When LaCo₂Al₉ (space group P6/mmm) is calculated with r²SCAN, the density ρ is 4.06 g/cm3, the formation energy ΔEcp relative to the most competing phases is -13 meV per atom, the atomization energy per atom is 4.23 eV atom⁻¹ and the electronic density of states at the Fermi level N(EF) is 0.30 per eV per atom.